Computed values

| Formula | Case | Functional | Remark | Segregation energy from a substitutional site in bulk Cu (negative if bound) [eV] |
|---|---|---|---|---|
| Mo solute atom at the [1-10]-axis Σ11 symmetric tilt CSL boundary on the (113) plane of fcc Cu | substituting on the most compressed Cu site, one solute atom per 0.85 nm² | r²SCAN | this method missed its lab check | -0.05 |